| Compound | Symmetry | Case | Theory | Result |
|---|---|---|---|---|
| Sr2ZrSnO6 | C2/m | - | PBEsol | shear modulus (Hill average) 78.51 GPa; Young's modulus (Hill average) 202.1 GPa; Poisson's ratio (Hill average) 0.287; longitudinal speed of sound in a polycrystal 6.659 km/s; transverse speed of sound in a polycrystal 3.637 km/s |
| ordered SnS0.2Se0.4Te0.4 | R3m | lattice parameters set to Pb5SSe2Te2 values | HSE06 | calculated band gap 0.51 eV |